| compound | system | theory | remark | result |
|---|---|---|---|---|
| pristine (100) surface of TiN | reaction MoF6 → MoF6* (between the inhibitors) at a full inhibitor layer of butanal (bound by butanal → C4H7O* + ½ H2; 5.6 per nm²), 1.78 nm² supercell, gas pressure 10 Pa | transition-state theory on rev-vdW-DF2//r2SCAN+rVV10 | not checked against measurements; from a constrained structure, not a true saddle; the top may be a constrained point on the way into the layer; with estimated vibrations | log10 of the backward rate constant (s⁻¹) at 400 °C -1.7; log10 γ (γ = reaction probability per collision) at 400 °C -2.5 |
| amorphous Al2O3 with 7.2 F per nm² | reaction MoO2Cl2 → MoO2Cl* + Cl* at a full inhibitor layer of aniline (bound by aniline → aniline*; 0.9 per nm²), 1.11 nm² cell, gas at 10 Pa | transition-state theory on r2SCAN+rVV10 | not checked against measurements; from a constrained structure, not a true saddle; in the adsorbed product the ligand only bridges to the surface; one patch of a glass that a learned potential made; the constraint may raise the top; the slab has a lower form; with estimated vibrations | log10 of the backward rate constant (s⁻¹) at 400 °C 10.9 |
| clean Ru(0001) surface | reaction C4H9S* + H2 → BuSH + H* at a full inhibitor layer of butanethiol (bound by BuSH → C4H9S* + ½ H2; 5.7 per nm²), 1.57 nm² supercell, gas pressure 10 Pa | transition-state theory on optB88-vdW//r2SCAN+rVV10 | r2SCAN+rVV10 missed its lab check on layers' densities and losses; a higher saddle may lie on the way; a lower path may exist; the saddle may be that of another motion | log10 of the backward rate constant (s⁻¹) at 250 °C 12.6; log10 γ (γ = reaction probability per collision) at 250 °C -13.1 |
| Cu2O(100) with a bridging OH density of 5.6 nm⁻², as a model of the native oxide on Cu | reaction C6H6N* + H2 → aniline + H* at a full inhibitor layer of aniline (bound by aniline + OH* → C6H6N* + H2O; 4.2 per nm²), 1.43 nm² supercell, gas pressure 10 Pa | transition-state theory on HSE06-D3(BJ)//r2SCAN+rVV10 | r2SCAN+rVV10 missed its lab check on layers' densities and losses; a higher saddle may lie on the way; a lower path may exist | log10 of the backward rate constant (s⁻¹) at 250 °C 2.4; log10 γ (γ = reaction probability per collision) at 250 °C -17.9 |
| non-crystalline SiO2 with 4.1 surface OH groups per square nanometer | reaction OH* + Si(nBu)(OH)3 → C4H11O3Si* + H2O (Si(nBu)(OH)3 = butyltrihydroxysilane), 1.45 nm² supercell, gas pressure 10 Pa | transition-state theory on ωB97M-V//r2SCAN+rVV10 | r2SCAN+rVV10 missed its lab check on sticking probabilities; one patch of a glass that a learned potential made; the reference surface relaxed to a lower form; the slab has a lower form; with estimated vibrations | log10 of the backward rate constant (s⁻¹) at 250 °C 4.1; log10 γ (γ = reaction probability per collision) at 250 °C -7.9 |
| non-crystalline HfO2 with 6.7 surface OH groups per square nanometer | reaction Hf(NEtMe)4 → HfC12H32N4(H)* (in which the surface's O-H bond parts, with what it took from the surface in brackets; Hf(NEtMe)4 = tetrakis(ethylmethylamido)hafnium) at a full inhibitor layer of aniline (bound by aniline + OH* → C6H6N* + H2O; 4.2 per nm²), less one molecule per cell,, 1.19 nm² supercell, gas pressure 10 Pa | transition-state theory on r2SCAN+rVV10 | not checked against measurements; one patch of a glass that a learned potential made; with estimated vibrations | log10 of the backward rate constant (s⁻¹) at 250 °C 10.4 |
| amorphous Si3N4, surface groups: 4.3 NH2/nm² + 4.3 NH/nm² | reaction N-H* + PCl3 → N-PCl2* + HCl, 1.16 nm² supercell, gas pressure 10 Pa | transition-state theory on r2SCAN+rVV10 | this method missed its lab check on sticking probabilities; its edge-sharing tetrahedra may be unusually reactive; one patch of a glass that a learned potential made; the adsorbed by-product has given its proton to another atom; the slab has a lower form | log10 of the backward rate constant (s⁻¹) at 250 °C -1.7 |
| bare W(110) | reaction Hf(NMe2)4 → C8H23HfN4* + H* (by C-H scission; Hf(NMe2)4 = tetrakis(dimethylamido)hafnium) at a full inhibitor layer of (diethylamino)trimethylsilane (bound by SiMe3(NEt2) → SiC7H18N* + ½ H2; 2.0 per nm²), 1.48 nm² cell, gas at 10 Pa | transition-state theory on rev-vdW-DF2//r2SCAN+rVV10 | not checked against measurements; an unconfirmed saddle; the inhibitors move aside, over an unknown barrier; with estimated vibrations | log10 of the backward rate constant (s⁻¹) at 250 °C 6.4; log10 γ (γ = reaction probability per collision) at 250 °C -17.7 |
| clean Cu(111) surface | reaction Hf(NMe2)4 → C8H23HfN4* + H* (by C-H scission; Hf(NMe2)4 = tetrakis(dimethylamido)hafnium) at a full inhibitor layer of butyl(dimethylamino)dimethylsilane (bound by SiMe2(nBu)(NMe2) → SiC8H20N* + ½ H2; 1.3 per nm²), less one molecule per cell,, 1.48 nm² supercell, gas pressure 10 Pa | transition-state theory on optB88-vdW//r2SCAN+rVV10 | not checked against measurements; no path to this product was searched; with estimated vibrations | log10 of the backward rate constant (s⁻¹) at 250 °C 10.4 |
| bare C54-TiSi2(001) | reaction MoO2Cl2 → MoO2Cl* + Cl* at a full inhibitor layer of pyridine (bound by pyridine → C5H4N* + H*; 3.8 per nm²), less one molecule per cell,, 1.57 nm² cell, gas at 10 Pa | transition-state theory on rev-vdW-DF2//r2SCAN+rVV10 | not checked against measurements; from a constrained structure, not a true saddle; other bonds change too; the slab has a lower form; with estimated vibrations | log10 of the backward rate constant (s⁻¹) at 400 °C 11.5 |
| non-crystalline Ta2O5 with 4.7 surface OH groups per square nanometer | reaction O-H* + MoO2Br2 → O-MoO2Br* + HBr, 1.27 nm² supercell, gas pressure 10 Pa | transition-state theory on optB88-vdW//r2SCAN+rVV10 | r2SCAN+rVV10 missed its lab check on sticking probabilities; a lower path may exist; one patch of a glass that a learned potential made; the product isn't quite the equation's; the slab has a lower form; with estimated vibrations | log10 of the backward rate constant (s⁻¹) at 250 °C 11.0 |
| a-Si2N2O with NH2, OH and NH surface densities of 1.7, 3.4 and 3.4 nm⁻² | reaction O-H* + HfCl4 → O-HfCl3* + HCl, 1.18 nm² supercell, gas pressure 10 Pa | transition-state theory on optB88-vdW//r2SCAN+rVV10 | r2SCAN+rVV10 missed its lab check on sticking probabilities; its edge-sharing tetrahedra may be unusually reactive; one patch of a glass that a learned potential made; the adsorbed by-product has given its proton to another atom; the saddle may be that of another motion; the slab has a lower form | log10 of the backward rate constant (s⁻¹) at 250 °C 11.0 |
| m-ZrO2(-111) hydroxylated with 4.5 bridging OH nm⁻² | reaction O-H* + MoCl5 → O-MoCl4* + HCl, 1.33 nm² supercell, gas pressure 10 Pa | transition-state theory on r2SCAN+rVV10 | this method missed its lab check on sticking probabilities; a lower path may exist; with estimated vibrations | log10 of the backward rate constant (s⁻¹) at 250 °C 1.1; log10 γ (γ = reaction probability per collision) at 250 °C 0.0 |
| clean Mo(110) surface | reaction C4H9S* + H2O → BuSH + OH* at a full inhibitor layer of butanethiol (bound by BuSH → C4H9S* + ½ H2; 5.9 per nm²), 1.54 nm² supercell, gas pressure 10 Pa | transition-state theory on r2SCAN+rVV10 | this method missed its lab check on layers' densities and losses; a higher saddle may lie on the way | log10 of the backward rate constant (s⁻¹) at 250 °C 11.5; log10 γ (γ = reaction probability per collision) at 250 °C -13.0 |
| (3 NH2 + 1 NH3) per 4 top Al atoms on AlN(0001) | reaction N-H* + MoO2Br2 → N-MoO2Br* + HBr, 1.00 nm² supercell, gas pressure 10 Pa | transition-state theory on r2SCAN+rVV10 | this method missed its lab check on sticking probabilities; the adsorbed by-product has given its proton to another atom; the polar slab has an unscreened field | log10 of the backward rate constant (s⁻¹) at 250 °C 11.4 |
| non-crystalline TiO2 with 4.1 surface OH groups per square nanometer | reaction O-H* + Ti(NMe2)4 → O-Ti(NMe2)3* + HNMe2 (Ti(NMe2)4 = tetrakis(dimethylamido)titanium) at a full inhibitor layer of aniline (bound by aniline + OH* → C6H6N* + H2O; 2.7 per nm²), 1.46 nm² supercell, gas pressure 10 Pa | transition-state theory on r2SCAN+rVV10 | not checked against measurements; a surface atom is drawn up, over an unknown barrier; one patch of a glass that a learned potential made; the top may be a constrained point on the way into the layer; with estimated vibrations | log10 of the backward rate constant (s⁻¹) at 250 °C 4.6 |